Calculated properties

PBE0-D3(BJ) gives the gas-phase reaction Sn(NEtMe)2 → Sn(NEtMe) + NEtMe a r(Sn-N), leaving ligand, reactant geometry of 2.044 Å, a total bond order to the leaving ligand (Wiberg-Mayer analysis) of 0.98, a relaxed force constant of the dissociating bond of 270 N/m, a net Bader charge on the leaving group in the reactant of -0.54 e and a non-ZPE-corrected dissociation energy to fragments in their unrelaxed geometries of 260 kJ/mol. PBE0-D3(BJ) predicts that the gas-phase reaction SnMe3(NEt2) → SnMe3 + NEt2 has a r(Sn-N), leaving ligand, reactant geometry of 2.054 Å, a total bond order to the leaving ligand (Wiberg-Mayer analysis) of 0.78, a relaxed force constant of the dissociating bond of 245 N/m, a net Bader charge on the leaving group in the reactant of -0.56 e and a non-ZPE-corrected dissociation energy to fragments in their unrelaxed geometries of 274 kJ/mol.